Simulation summary

crystal  symmetry  system  functional  remark  result
Ag2HgSiTe4  I-42m  Ni on Ag's site  the study of a defect (r2SCAN+rVV10, against HSE06's band edges)  -  defect formation energy E_f (EF at midgap, most favorable chemical potentials) 0.99 eV
TmRu  Pm-3m, No. 221  -  r²SCAN  4f levels left out  calculated band gap 0.00 eV
RuIn2  P4/mmm, No. 123  -  r²SCAN  -  density ρ 8.69 g/cm3; formation energy with respect to competing phases 50 meV per atom; cohesion energy 3.86 eV/atom; total DOS at the Fermi energy 0.42 per eV per atom
CaNi2F6  Pbcn, No. 60  -  HSE06  -  calculated min. direct gap 6.29 eV